Calculated properties

[DFT-r2SCAN] amorphous Ga-Zn oxide (Ga:Zn = 1:2), Zn atom (bonded to 4 O; 3.33 Å from the defect) at an O vacancy (charge 0; the missing O was bonded to 1 Ga and 2 Zn; nearest metals Ga at 1.5 Å, Zn at 1.5 Å, Zn at 1.9 Å, Ga at 3.0 Å and Zn at 3.3 Å) (remark: not checked against measurements; a learned potential made the glass; with the core hole its sign may differ): initial-state ΔBE(Zn 1s) vs. the Zn mean in the defect-free film = 0.01 eV, ΔE_B(Zn 1s, initial state) with respect to the same site in the defect-free cell = -0.07 eV